With r²SCAN, we obtain for Zn₂SnO₄ (P₄₁₂₂) doped with In on 3.12% of the Zn sites (7.7×10²⁰ cm⁻³) (periodic array of neutral dopants, site beside 6 O, at the undoped r2SCAN lattice, site symmetry 2, no spin-orbit coupling) (remark: the same calculation in HSE06 missed its lab check; another form is close in energy, and other methods may prefer it) a calculated change in E_g on adding as many electrons to the undoped host in jellium of -0.010 eV, an optical band gap widening (undoped host, same electron concentration, jellium background) of 0.955 eV, an optical effective mass for the same electron doping modelled by a uniform neutralising background instead of dopants of 0.398 m_0 and an unscreened ħω_p (undoped host, same electron count, jellium background) of 1.63 eV.

With TASK on r²SCAN geometries, we obtain for magnesium-doped GaAlAs₂ (P-4m2) with [Mg_Al] = 1.4×10²¹ cm⁻³ (12.5% of that sublattice) (ordered alloy, periodic array of neutral dopants, at the undoped r2SCAN lattice, no spin-orbit coupling) (remark: the same calculation in HSE06 missed its lab check) a calculated Δ(E_C − E_V) of the pristine host with the same density p of jellium-compensated holes of 0.029 eV, a m*_opt (undoped host + jellium, same hole concentration) of 0.507 m_0 and an unscreened plasma frequency ħω_p (undoped host, same hole density, compensating jellium) of 1.93 eV.

Calculations on Te-doped InSb (F-43m, 9.0×10²⁰ cm⁻³, 6.25% of Sb sites substituted) (periodic array of neutral dopants, at the undoped r2SCAN+rVV10 lattice, no spin-orbit coupling) with LAK on r²SCAN geometries (remark: the same calculation in HSE06 missed its lab check) yield a calculated change in E_g on adding as many electrons to the undoped host in jellium of -0.010 eV.

With TASK on r²SCAN geometries, we obtain for InGaZnO₄:Lu (R3m, 11.1% substitution on the Zn site, [Lu] = 1.4×10²¹ cm⁻³) (crystal with Ga and Zn in separate layers, periodic array of neutral dopants, at the undoped r2SCAN lattice, no spin-orbit coupling) (remark: the same calculation in HSE06 missed its lab check) a calculated change in E_g on adding as many electrons to the undoped host in jellium of -0.034 eV, an optical band gap widening (undoped host, same electron concentration, jellium background) of 1.243 eV, an optical effective mass for the same electron doping modelled by a uniform neutralising background instead of dopants of 0.473 m_0 and an unscreened ħω_p (undoped host, same electron count, jellium background) of 1.99 eV.

With HSE06 on r²SCAN geometries, we obtain for BP (space group F-43m) doped with Se to 2.7×10²¹ cm⁻³ (6.25% substitution of P) (periodic array of neutral dopants, at the undoped r2SCAN lattice, no spin-orbit coupling) (remark: this method missed its lab check) a calculated change in E_g on adding as many electrons to the undoped host in jellium of -0.070 eV, an optical effective mass for the same electron doping modelled by a uniform neutralising background instead of dopants of 0.426 m_0 and an unscreened ħω_p (undoped host, same electron count, jellium background) of 2.95 eV.

Calculations on 2H-MoTe₂ (space group P63/mmc) with Br replacing 1.56% of the Te atoms (4.1×10²⁰ cm⁻³) (bulk layered crystal, periodic array of neutral dopants, at the undoped r2SCAN+rVV10 lattice, site symmetry 3m, no spin-orbit coupling) with LAK on r²SCAN+rVV10 geometries (remark: the same calculation in HSE06 missed its lab check; another form is close in energy, and other methods may prefer it) yield a calculated change in E_g on adding as many electrons to the undoped host in jellium of 0.001 eV.

With TASK on r²SCAN geometries, we obtain for H-doped Zn₂SnO₄ (P₄₁₂₂), 3.12% H_O, 1.5×10²¹ cm⁻³ (periodic array of neutral dopants, site beside 3 Zn and 1 Sn, at the undoped r2SCAN lattice, site symmetry 1, no spin-orbit coupling) (remark: the same calculation in HSE06 missed its lab check) a calculated change in E_g on adding as many electrons to the undoped host in jellium of -0.055 eV, an optical band gap widening (undoped host, same electron concentration, jellium background) of 1.244 eV, an optical effective mass for the same electron doping modelled by a uniform neutralising background instead of dopants of 0.481 m_0 and an unscreened ħω_p (undoped host, same electron count, jellium background) of 2.10 eV.

With r²SCAN, we obtain for P63mc ZnO containing 1.2×10²¹ cm⁻³ of Bi_Zn substitutional defects (2.78% of Zn sites) (periodic array of neutral dopants, at the undoped r2SCAN lattice, no spin-orbit coupling) (remark: the same calculation in HSE06 missed its lab check) a calculated change in E_g on adding as many electrons to the undoped host in jellium of -0.025 eV, an optical band gap widening (undoped host, same electron concentration, jellium background) of 1.335 eV, an optical effective mass for the same electron doping modelled by a uniform neutralising background instead of dopants of 0.469 m_0 and an unscreened ħω_p (undoped host, same electron count, jellium background) of 1.86 eV.

With r²SCAN, we obtain for hexagonal ZnO (P63mc) in which B substitutes for 1.39% of the Zn (dopant concentration 5.9×10²⁰ cm⁻³) (periodic array of neutral dopants, at the undoped r2SCAN lattice, no spin-orbit coupling) (remark: the same calculation in HSE06 missed its lab check) a calculated change in E_g on adding as many electrons to the undoped host in jellium of -0.012 eV, an optical band gap widening (undoped host, same electron concentration, jellium background) of 0.947 eV, an optical effective mass for the same electron doping modelled by a uniform neutralising background instead of dopants of 0.395 m_0 and an unscreened ħω_p (undoped host, same electron count, jellium background) of 1.43 eV.

Calculations on Na-doped CdTe (F-43m, 9.0×10²⁰ cm⁻³, 6.25% of Cd sites substituted) (periodic array of neutral dopants, at the undoped r2SCAN+rVV10 lattice, no spin-orbit coupling) with LAK on r²SCAN geometries (remark: the same calculation in HSE06 missed its lab check) yield a calculated Δ(E_C − E_V) of the pristine host with the same density p of jellium-compensated holes of 0.014 eV, an optical gap widening in a charged cell of the undoped host with as many holes and a uniform negative background of 0.385 eV, a m*_opt (undoped host + jellium, same hole concentration) of 0.649 m_0 and an unscreened plasma frequency ħω_p (undoped host, same hole density, compensating jellium) of 1.39 eV.

Calculations on 2H-MoTe₂ (space group P63/mmc) with Ta replacing 2% of the Mo atoms (2.6×10²⁰ cm⁻³) (bulk layered crystal, periodic array of neutral dopants, at the undoped r2SCAN+rVV10 lattice, no spin-orbit coupling) with r²SCAN on r²SCAN+rVV10 geometries (remark: the same calculation in HSE06 missed its lab check) yield a calculated Δ(E_C − E_V) of the pristine host with the same density p of jellium-compensated holes of 0.003 eV.

Calculations on the P-4m2 phase of Si₃Ge with aluminum substituted for 0.521% of its silicon atoms (1.9×10²⁰ dopants per cm³) (ordered alloy, periodic array of neutral dopants, site beside 2 Si and 2 Ge, at the undoped r2SCAN lattice, site symmetry mm2, no spin-orbit coupling) with TASK on r²SCAN geometries (remark: the same calculation in HSE06 missed its lab check; another form is close in energy, and other methods may prefer it) yield a calculated Δ(E_C − E_V) of the pristine host with the same density p of jellium-compensated holes of 0.004 eV, a m*_opt (undoped host + jellium, same hole concentration) of 0.287 m_0 and an unscreened plasma frequency ħω_p (undoped host, same hole density, compensating jellium) of 0.952 eV.

Calculations on F-substituted cubic SrTiO₃ (Pm-3m) ([F] = 2.1×10²¹ cm⁻³, 4.17% of O sites) (periodic array of neutral dopants, at the undoped r2SCAN lattice, no spin-orbit coupling) with LAK on r²SCAN geometries (remark: the same calculation in HSE06 missed its lab check; forms that distort the whole host were lower) yield a calculated change in E_g on adding as many electrons to the undoped host in jellium of 0.181 eV, an optical effective mass for the same electron doping modelled by a uniform neutralising background instead of dopants of 0.824 m_0 and an unscreened ħω_p (undoped host, same electron count, jellium background) of 1.87 eV.

With HSE06 on r²SCAN geometries, we obtain for Cl-substituted cubic SrTiO₃ (Pm-3m) ([Cl] = 2.1×10²¹ cm⁻³, 4.17% of O sites) (periodic array of neutral dopants, at the undoped r2SCAN lattice, no spin-orbit coupling) (remark: this method missed its lab check; forms that distort the whole host were lower) a calculated change in E_g on adding as many electrons to the undoped host in jellium of 0.125 eV, an optical effective mass for the same electron doping modelled by a uniform neutralising background instead of dopants of 0.715 m_0 and an unscreened ħω_p (undoped host, same electron count, jellium background) of 2.01 eV.

With LAK on r²SCAN geometries, we obtain for Sn-doped AlP (F-43m, 7.6×10²⁰ cm⁻³, 3.12% of Al sites substituted) (periodic array of neutral dopants, at the undoped r2SCAN lattice, no spin-orbit coupling) (remark: the same calculation in HSE06 missed its lab check) a calculated change in E_g on adding as many electrons to the undoped host in jellium of -0.004 eV, an optical effective mass for the same electron doping modelled by a uniform neutralising background instead of dopants of 0.450 m_0 and an unscreened ħω_p (undoped host, same electron count, jellium background) of 1.53 eV.

With LAK on r²SCAN geometries, we obtain for AlAs (F-43m) with C on 1.56% of the As sites (3.4×10²⁰ cm⁻³) (periodic array of neutral dopants, at the undoped r2SCAN lattice, no spin-orbit coupling) (remark: the same calculation in HSE06 missed its lab check) a calculated Δ(E_C − E_V) of the pristine host with the same density p of jellium-compensated holes of 0.011 eV, a m*_opt (undoped host + jellium, same hole concentration) of 0.554 m_0 and an unscreened plasma frequency ħω_p (undoped host, same hole density, compensating jellium) of 0.922 eV.

With LAK on r²SCAN geometries, we obtain for GaSb (space group F-43m) doped with Si to 1.1×10²¹ cm⁻³ (6.25% substitution of Ga) (periodic array of neutral dopants, at the undoped r2SCAN+rVV10 lattice, no spin-orbit coupling) (remark: the same calculation in HSE06 missed its lab check) a calculated change in E_g on adding as many electrons to the undoped host in jellium of -0.008 eV.

With TASK on r²SCAN geometries, we obtain for ZnO (P63mc) with Ti on 6.25% of the Zn sites (2.6×10²¹ cm⁻³) (periodic array of neutral dopants, at the undoped r2SCAN lattice, site symmetry m, no spin-orbit coupling) (remark: the same calculation in HSE06 missed its lab check; another form is close in energy, and other methods may prefer it) a calculated change in E_g on adding as many electrons to the undoped host in jellium of -0.145 eV, an optical band gap widening (undoped host, same electron concentration, jellium background) of 1.833 eV, an optical effective mass for the same electron doping modelled by a uniform neutralising background instead of dopants of 0.556 m_0 and an unscreened ħω_p (undoped host, same electron count, jellium background) of 2.56 eV.

With HSE06 on r²SCAN geometries, we obtain for Mg-doped AlAs (F-43m, 6.8×10²⁰ cm⁻³, 3.12% of Al sites substituted) (periodic array of neutral dopants, at the undoped r2SCAN lattice, no spin-orbit coupling) (remark: this method missed its lab check) a calculated Δ(E_C − E_V) of the pristine host with the same density p of jellium-compensated holes of 0.004 eV, a m*_opt (undoped host + jellium, same hole concentration) of 0.529 m_0 and an unscreened plasma frequency ħω_p (undoped host, same hole density, compensating jellium) of 1.33 eV.

With HSE06 on r²SCAN geometries, we obtain for Sb-substituted cubic SrTiO₃ (Pm-3m) ([Sb] = 2.1×10²¹ cm⁻³, 12.5% of Ti sites) (periodic array of neutral dopants, at the undoped r2SCAN lattice, no spin-orbit coupling) (remark: this method missed its lab check; forms that distort the whole host were lower) a calculated change in E_g on adding as many electrons to the undoped host in jellium of 0.125 eV, an optical effective mass for the same electron doping modelled by a uniform neutralising background instead of dopants of 0.715 m_0 and an unscreened ħω_p (undoped host, same electron count, jellium background) of 2.01 eV.

With r²SCAN, we obtain for BAs (space group F-43m) doped with C to 2.3×10²¹ cm⁻³ (6.25% substitution of As) (periodic array of neutral dopants, at the undoped r2SCAN lattice, no spin-orbit coupling) (remark: the same calculation in HSE06 missed its lab check) a calculated Δ(E_C − E_V) of the pristine host with the same density p of jellium-compensated holes of 0.038 eV, a m*_opt (undoped host + jellium, same hole concentration) of 0.381 m_0 and an unscreened plasma frequency ħω_p (undoped host, same hole density, compensating jellium) of 2.87 eV.

Calculations on the P-4m2 phase of GaAlAs₂ with cadmium substituted for 6.25% of its aluminum atoms (6.8×10²⁰ dopants per cm³) (ordered alloy, periodic array of neutral dopants, at the undoped r2SCAN lattice, no spin-orbit coupling) with HSE06 on r²SCAN geometries (remark: this method missed its lab check) yield a calculated Δ(E_C − E_V) of the pristine host with the same density p of jellium-compensated holes of -0.014 eV, an optical gap widening in a charged cell of the undoped host with as many holes and a uniform negative background of 0.247 eV, a m*_opt (undoped host + jellium, same hole concentration) of 0.468 m_0 and an unscreened plasma frequency ħω_p (undoped host, same hole density, compensating jellium) of 1.42 eV.

Calculations on zinc-doped InAlP₂ (P-4m2) with [Zn_Al] = 1.4×10²¹ cm⁻³ (12.5% of that sublattice) (ordered alloy, periodic array of neutral dopants, at the undoped r2SCAN lattice, no spin-orbit coupling) with LAK on r²SCAN geometries (remark: the same calculation in HSE06 missed its lab check) yield a calculated Δ(E_C − E_V) of the pristine host with the same density p of jellium-compensated holes of 0.048 eV, a m*_opt (undoped host + jellium, same hole concentration) of 0.740 m_0 and an unscreened plasma frequency ħω_p (undoped host, same hole density, compensating jellium) of 1.59 eV.

With LAK on r²SCAN geometries, we obtain for ZnO (P63mc) with Ti on 1.39% of the Zn sites (5.9×10²⁰ cm⁻³) (periodic array of neutral dopants, at the undoped r2SCAN lattice, no spin-orbit coupling) (remark: the same calculation in HSE06 missed its lab check) a calculated change in E_g on adding as many electrons to the undoped host in jellium of -0.009 eV, an optical band gap widening (undoped host, same electron concentration, jellium background) of 1.314 eV, an optical effective mass for the same electron doping modelled by a uniform neutralising background instead of dopants of 0.469 m_0 and an unscreened ħω_p (undoped host, same electron count, jellium background) of 1.86 eV.

Calculations on I-doped ZnSe (F-43m, 3.4×10²⁰ cm⁻³, 1.56% of Se sites substituted) (periodic array of neutral dopants, at the undoped r2SCAN lattice, no spin-orbit coupling) with r²SCAN (remark: the same calculation in HSE06 missed its lab check) yield a calculated change in E_g on adding as many electrons to the undoped host in jellium of -0.008 eV, an optical band gap widening (undoped host, same electron concentration, jellium background) of 0.947 eV, an optical effective mass for the same electron doping modelled by a uniform neutralising background instead of dopants of 0.300 m_0 and an unscreened ħω_p (undoped host, same electron count, jellium background) of 1.26 eV.

With LAK on r²SCAN+rVV10 geometries, we obtain for 2H-WSe2 (P63/mmc) with Cl on 6.25% of the Se sites (2.0×10²¹ cm⁻³) (bulk layered crystal, periodic array of neutral dopants, at the undoped r2SCAN+rVV10 lattice, no spin-orbit coupling) (remark: the same calculation in HSE06 missed its lab check) a calculated change in E_g on adding as many electrons to the undoped host in jellium of 0.000 eV.

With LAK on r²SCAN geometries, we obtain for MgZnO₂ (Pmc21) with 6.25% of the Zn sites occupied by Si (1.3×10²¹ cm⁻³) (ordered alloy, periodic array of neutral dopants, at the undoped r2SCAN lattice, no spin-orbit coupling) (remark: the same calculation in HSE06 missed its lab check) a calculated change in E_g on adding as many electrons to the undoped host in jellium of -0.028 eV, an optical band gap widening (undoped host, same electron concentration, jellium background) of 1.556 eV, an optical effective mass for the same electron doping modelled by a uniform neutralising background instead of dopants of 0.595 m_0 and an unscreened ħω_p (undoped host, same electron count, jellium background) of 2.48 eV.

With TASK on r²SCAN geometries, we obtain for AlSb (space group F-43m) doped with Mg to 1.1×10²¹ cm⁻³ (6.25% substitution of Al) (periodic array of neutral dopants, at the undoped r2SCAN+rVV10 lattice, no spin-orbit coupling) (remark: the same calculation in HSE06 missed its lab check) a calculated Δ(E_C − E_V) of the pristine host with the same density p of jellium-compensated holes of 0.039 eV, a m*_opt (undoped host + jellium, same hole concentration) of 0.438 m_0 and an unscreened plasma frequency ħω_p (undoped host, same hole density, compensating jellium) of 1.84 eV.

Calculations on BAs (space group F-43m) doped with Cd to 1.1×10²¹ cm⁻³ (3.12% substitution of B) (periodic array of neutral dopants, at the undoped r2SCAN lattice, no spin-orbit coupling) with r²SCAN (remark: the same calculation in HSE06 missed its lab check) yield a calculated Δ(E_C − E_V) of the pristine host with the same density p of jellium-compensated holes of 0.019 eV, a m*_opt (undoped host + jellium, same hole concentration) of 0.348 m_0 and an unscreened plasma frequency ħω_p (undoped host, same hole density, compensating jellium) of 2.13 eV.

With LAK on r²SCAN+rVV10 geometries, we obtain for iodine-doped 2H-MoS₂ (P63/mmc) at a doping concentration of 2.3×10²¹ cm⁻³ (6.25% of S sites) (bulk layered crystal, periodic array of neutral dopants, at the undoped r2SCAN+rVV10 lattice, no spin-orbit coupling) (remark: the same calculation in HSE06 missed its lab check) a calculated change in E_g on adding as many electrons to the undoped host in jellium of -0.004 eV, an optical effective mass for the same electron doping modelled by a uniform neutralising background instead of dopants of 0.832 m_0 and an unscreened ħω_p (undoped host, same electron count, jellium background) of 1.95 eV.

Calculations on Cd-doped AlSb (F-43m, 2.7×10²⁰ cm⁻³, 1.56% of Al sites substituted) (periodic array of neutral dopants, at the undoped r2SCAN+rVV10 lattice, no spin-orbit coupling) with r²SCAN (remark: the same calculation in HSE06 missed its lab check) yield a calculated Δ(E_C − E_V) of the pristine host with the same density p of jellium-compensated holes of 0.009 eV, a m*_opt (undoped host + jellium, same hole concentration) of 0.401 m_0 and an unscreened plasma frequency ħω_p (undoped host, same hole density, compensating jellium) of 0.959 eV.

With LAK on r²SCAN geometries, we obtain for GaAlAs2 (P-4m2) with Mg on 3.12% of the Ga sites (3.4×10²⁰ cm⁻³) (ordered alloy, periodic array of neutral dopants, at the undoped r2SCAN lattice, no spin-orbit coupling) (remark: the same calculation in HSE06 missed its lab check) a calculated Δ(E_C − E_V) of the pristine host with the same density p of jellium-compensated holes of 0.004 eV, an optical gap widening in a charged cell of the undoped host with as many holes and a uniform negative background of 0.156 eV, a m*_opt (undoped host + jellium, same hole concentration) of 0.484 m_0 and an unscreened plasma frequency ħω_p (undoped host, same hole density, compensating jellium) of 0.988 eV.